First-principles data

Al₂TeSe (#160), two-dimensional crystal, 3 layers by PBE+D3(BJ) (remark: doubtful) → ionization potential 4.89 eV
L10 CoNi (110) surface (#123), 5.1 Å film by PBEsol → work function 4.93 eV
BaMg4La (F-43m), neutral La vacancy, 24-atom cell by PBEsol → density of states within about 0.4 eV of the Fermi level 0.939 states/eV per atom
RbLaTiO₄ (#107), P-for-O substitution (5-fold site), 1 in 20 by MACE-MPA-0+D3(BJ) (machine-learned potential) → substitution energy 6.00 eV